{"formula": "an O vacancy with added Cl near the interface of amorphous SiO2 on amorphous InGaZnO4 (model 2)", "case": "1.3 Å into the amorphous InGaZnO4 from interface 2", "xc": "HSE06", "remark": "one site in one model; shallow levels aren't counted", "charge state stable throughout the band gap of amorphous InGaZnO4 [e]": 1}